h-BN (#194), antisite B on the N sublattice next to a Si dopant on a B site, at the measured lattice, charge 0, spin 1/2, about Cs symmetry, nucleus: B with 2 N at 1.45 to 1.46 Å and 1 B at 1.61 Å, 1.61 Å from the atom with the most spin, mean of 2 alike; PBEsol on HSE06 geometries; isotropic component of the boron-11 hyperfine interaction: -14.2 MHz; axial part b of the boron-11 hyperfine tensor (where A∥ = a + 2b): 3.22 MHz; nuclear quadrupole coupling constant of ¹¹B: 3.97 MHz; net unpaired spin inside the atomic Voronoi polyhedron: 0.060 electrons